First-principles data

[r²SCAN with HSE06 band edges] cubic scandium(III) oxide, Ag interstitial (Ag_i) (remark: a lower state may be missing; less sure for a partly filled d or f shell; an unsure finite-size correction; the host's gap may be too narrow): (3+/2+) thermodynamic transition level above the valence band edge = 0.80 eV, (3+/2+) thermodynamic transition level below the conduction band edge = 4.90 eV
[HSE06] cubic ordered AlSb0.125As0.875 [#216], H-for-Sb substitution (H_Sb), alloy with ordered site occupancies (remark: a charge may not be stable): (0/2-) thermodynamic transition level above the valence band edge = 1.64 eV, (0/2-) thermodynamic transition level below the conduction band edge = 0.03 eV